First-principles data

[hybrid DFT (HSE06)] rhombohedral CuBiS2 (11-20) surface [#166], 4.2 Å thick film: calculated bandgap energy = 2.94 eV [experimental value: bulk CuBiS2 (Pnma): band gap 1.65 eV (approximate value)]
[DFT-PBEsol] MgPt3Ga3 [R-3]: density of electronic states g(E) within roughly 0.4 eV on either side of the Fermi level = 0.264 states/eV per atom, VRH shear modulus G = 56.47 GPa, Young's modulus (Voigt–Reuss–Hill average) = 150.4 GPa, C11 = 225.1 GPa, C12 = 108.8 GPa, C13 = 110.0 GPa